Task: estimate the DFT (r2SCAN) result for Ta2Ba2O7 (space group Cmcm, No. 63) (under 20 GPa).
Answer: mean atomic volume 12.7 Å³ per atom

Task: estimate the DFT (r2SCAN) result for RuGe (space group P6/mmm, No. 191).
Answer: ρ_calc 8.714 g/cm³, avg. NN distance rNN 2.543 angstrom, unit-cell edge length a 5.392 angstrom, c-axis lattice parameter 3.944 angstrom and average nearest-neighbor distance at the 10-coordinate Ru site 2.623 angstrom

Q: What does DFT-PBEsol give for Nb2TiSb (space group Ama2, No. 40)?
A: The Debye temperature from elastic constants is 315.3 K.

Q: What does RS-DDH give for PbMgPAs (space group I212121, No. 24)?
A: The theoretical band gap is 0.56 eV.

Task: estimate the DFT (r2SCAN) result for ScAlPAs (space group R3m).
Answer: theoretical minimum direct band gap 1.821 eV

Task: estimate the optB88-vdW+U result for rhombohedral ZnIn2S4 (space group R3m) (+1% biaxial strain in the (0001) plane).
Answer: E_strain 1.506 meV per atom and ⟨σ∥⟩ (tension positive) 1.119 GPa

Q: What does WC give for RhV (space group P2/m, No. 10) (-1% (001) biaxial strain)?
A: The DOS within ~0.2 eV of EF is 0.729 states/eV per atom.

Q: What does DFT-PBEsol give for Pt2Ni4Al3Ge3 (space group I4/mmm)?
A: The formation enthalpy is -0.44 eV/atom.

Q: What does EAM (force field) give for W6TaTi (space group Amm2, No. 38) (remark: without LO-TO splitting)?
A: The top zone-centre optical mode is 287 1/cm.

Task: estimate the HSEsol result for Ru2CO (space group R3m, No. 160).
Answer: theoretical band gap 1.05 eV

In experiments on Sb2Se3 (orthorhombic, Pnma), the formation enthalpy is -0.2645 eV/atom (298 K).
Q: What does DFT-PBEsol give for antimony(III) selenide (space group P21/m, No. 11)?
A: The formation enthalpy is -0.23 eV/atom.

Task: estimate the DFT (r2SCAN) result for Al2InSc3N6 (space group P-3m1, No. 164) (remark: without LO-TO splitting).
Answer: top zone-centre optical mode 735 1/cm

Task: estimate the GW (G0W0 from HSE06) result for SnInNaF6 (space group P312, No. 149).
Answer: theoretical minimum direct band gap 6.819 eV

Task: estimate the Stillinger-Weber (force field) result for Hg2Cd2Se3S (space group C2, No. 5).
Answer: S-wave velocity of the polycrystalline material 1.956 km s⁻¹ and Debye temperature from elastic constants 216.3 K

Q: What does r2SCAN+SOC give for Ti4O (space group Pm-3m, No. 221)?
A: The theoretical band gap is 0.00 eV.

Task: estimate the hybrid DFT (HSE06) result for ordered Zr2Sn0.75Ge0.25 (space group P422, No. 89).
Answer: mean atomic volume 22.1 Å³ per atom

Task: estimate the r2SCAN+rVV10 result for Fe2Pt5Pd (space group I4/mmm, No. 139) (remark: not the ground state).
Answer: DOS within ~0.2 eV of EF 0.695 states/eV per atom, spin polarization near the Fermi level -29.97 % and maximum atom-resolved spin moment 3.559 μ_B

Q: What does DFT-PBEsol give for Al4BN5 (space group R3m)?
A: The mean atomic volume is 9.6 Å³ per atom.

Q: What does DFT-PBEsol give for TaLiNaCsS4 (space group I-4, No. 82) (under 2 GPa)?
A: The mean atomic volume is 25.0 Å³ per atom.

Task: estimate the optB88-vdW result for SnInPt10 (space group C2/m, No. 12) (remark: doubtful: it includes the strain energy of another functional's geometry).
Answer: energy of mixing ΔE_mix (reference states: Pt5In and Pt5Sn, both in space group C2/m) -2.768 meV per atom

Q: What does DFT (r2SCAN) give for Mg3Cu2ZnSi2 (space group P3m1)?
A: The DOS within ~0.2 eV of EF is 0.250 states/eV per atom.

Task: estimate the SevenNet-0 (machine-learned potential) result for Cs2NaGaF6 (space group Fm-3m).
Answer: mean atomic volume 17.2 Å³ per atom

Task: estimate the optB88-vdW result for Fe8Ga2AlZn (space group P-1) (remark: doubtful: it includes the strain energy of another functional's geometry).
Answer: energy of mixing ΔE_mix (reference states: Fe4GaAl and Fe4GaZn, both in space group C2/m) -1.276 meV per atom

Q: What does optPBE-vdW give for ZB gallium(III) arsenide (+6.75% shear, axes [001] and [110])?
A: The E_strain is 16.62 meV per atom and the τ is 3.291 GPa.

Q: What does rSCAN give for dimolybdenum nitride (space group R-3m, No. 166) (under 8 GPa)?
A: The DOS within ~0.2 eV of EF is 0.530 states/eV per atom and the average electron speed at the Fermi level is 4.184 10⁵ m/s.

Task: estimate the WC result for Zn2HgCdSe3Te (space group P1, No. 1) (remark: doubtful: it includes the strain energy of another functional's geometry).
Answer: energy of mixing ΔE_mix (reference states: Cd2Zn2Se3Te and Hg2Zn2Se3Te, both in space group C2) 0.290 meV per atom

Task: estimate the PET-OMat-S (machine-learned potential) result for BaPdZnAl (space group R3m).
Answer: bulk modulus K 48 GPa

Experiment gives unstrained ZnO (zincite, P63mc) an electron mobility of 200 cm²/(V s) (lattice mobility).
Task: estimate the PBEsol on HSE06 bands + SOC result for B4 zinc(II) oxide (+3.6% shear, axes [1-100] and [11-20]).
Answer: electron mobility (directional average, 300 K) 340.2 cm²/Vs

Q: What does DFT (LDA) give for SnIn (space group P-1, No. 2)?
A: The DOS within ~0.2 eV of EF is 0.483 states/eV per atom and the average electron speed at the Fermi level is 12.76 10⁵ m/s.

Task: estimate the DFT (r2SCAN) result for gold (space group Fm-3m, No. 225) (-1.5% (111) biaxial strain) (remark: doubtful: the k-mesh, or the interpolation on it, may be too coarse).
Answer: E_strain 1.943 meV per atom and ⟨σ∥⟩ (tension positive) -2.077 GPa

Q: What does SevenNet-0 (machine-learned potential) give for ordered Mg0.75Cd0.25 (space group Fm-3m, No. 225)?
A: The mean atomic volume is 21.9 Å³ per atom.

Q: What does SevenNet-l3i5 (machine-learned potential) give for In2Ni4Co2BC (space group I4/mmm, No. 139) (remark: without LO-TO splitting)?
A: The top zone-centre optical mode is 705 1/cm.